We ran DFT-PBE on ZnAl2P2I2 [P1] and found that its formation enthalpy is -0.36 eV per atom.
When NbWAl₁₀ [No. 149] (ε_biax = +1.5% in the (0001) plane, all other strains zero) is calculated with DFT-PBEsol, the strain-induced change in total energy is 6.102 meV per atom and the average in-plane normal stress (+ tensile, − compressive) is 3.971 GPa.
When CdSnSbBi [No. 25] (under biaxial strain of -3% in the (100) plane) is calculated with rev-vdW-DF2, the length of lattice vector a is 4.642 Å, the cell length b is 5.395 Å, the lattice constant c is 4.473 Å, the D_calc is 8.330 g/cm3, the mean distance to the closest neighbouring atom is 3.053 Å and the minimum first-shell distance around Sn is 3.024 Å.
We ran r2SCAN+rVV10 on Sc2Se3 [R-3m] and found that its computed Eg is 1.50 eV. In the lab, Sc2Se3 (Fddd) shows a band gap of 2.13 eV.
We ran PBE+U on Ba2Ni3AgO6 [Fmmm] and found that its length of lattice vector a is 8.835 Å, its cell length b is 11.56 Å and its lattice constant c is 14.07 Å.
When ordered GeHf₀.₅Zr₀.₅O₃ [No. 123] is calculated with DFT-PBE, the formation enthalpy is -2.12 eV per atom.
We ran MACE-MPA-0 (machine-learned potential) on AgAl [No. 166] (-1% [1-100] uniaxial strain) and found that its strain-induced change in total energy is 0.295 meV per atom and its uniaxial normal stress (compression negative) is -0.564 GPa.
When ordered Ga₀.₆₂₅Al₀.₃₇₅P₀.₃₇₅As₀.₆₂₅ [No. 156] is calculated with PET-OMAD-S (machine-learned potential), the formation enthalpy is -0.38 eV per atom.